Formula  Space group  System  Method  Ground-state Bader charge of Se [e]  Bader charge difference Δq of Se (defective minus pristine crystal) [e]
2H-WSe2  P63/mmc, #194  Cl–Cl defect pair (Cl_Se–Cl_Se), 2H polytype, at the measured lattice, charge 0, atom: Se with 3 W at 2.52 to 2.55 Å and 1 Cl at 3.24 Å, 3.2 Å from the defect  DFT-r2SCAN  -0.53  0.01